DFT results

r²SCAN ΔSCF gives an O atom (of a hydroxyl; neighbours Ga at 2.09 Å (which has 5 O), In at 2.32 Å (5 O), In at 2.49 Å (6 O); H at 0.982 Å; 0.98 Å from the defect) at interstitial H (charge -1; as a hydroxyl; nearest metals Ga at 2.6 Å, Ga at 2.7 Å, Zn at 2.8 Å, In at 2.9 Å and In at 3.0 Å) in low-density amorphous InGaZnO$_4$ (5.53 g/cm³) (remark: a learned potential made the glass; metals trap two of the electrons, and in HSE06 such forms are almost never as stable as charge +1; includes a lasting rearrangement of the glass; without the cell's charged background, about 0.2 eV higher per unit of positive charge) a ΔE$_B$(O 1s) with respect to the pristine-film O average of -0.04 eV.